DFT results

When the (010) facet of alpha-bismuth tantalate is calculated with r2SCAN, the ionization energy is 5.60 eV.
When the (120) surface of Mg4Zr13O30 (space group P-1) is calculated with r2SCAN, the ionization energy is 6.75 eV.
We ran r2SCAN on the (110) facet of In2BaO4 (space group Pna21, No. 33) and found that its ionization energy is 5.13 eV.
We ran r2SCAN on the (110) facet of BeSiS3 (space group C2221, No. 20) and found that its ionization energy is 6.50 eV.
When the (101) surface of MoO (space group P42/mmc) is calculated with r2SCAN+U, the ionization energy is 4.32 eV.
We ran r2SCAN on the (010) surface of ZnPbP8 (space group Cmcm) and found that its ionization energy is 4.24 eV.
We ran r2SCAN+rVV10 on the (100) facet of CdTe2 (space group Pa-3, No. 205) and found that its ionization energy is 4.84 eV.
We ran r2SCAN on the (100) facet of pyrite-type MgSe2 and found that its ionization energy is 5.67 eV.
We ran r2SCAN on the (201) facet of Sc3PbTe6 (space group C2/m, No. 12) and found that its ionization energy is 5.43 eV.
We ran r2SCAN+rVV10 on the (110) surface of LiBeP (space group F-43m) and found that its ionization energy is 4.15 eV.
We ran r2SCAN on the (11-20) surface of LuBi3O6 (space group R-3) and found that its ionization energy is 4.74 eV.
When the (001) facet of silver tetraiodozincate (space group I-4, No. 82) is calculated with r2SCAN, the ionization energy is 6.33 eV.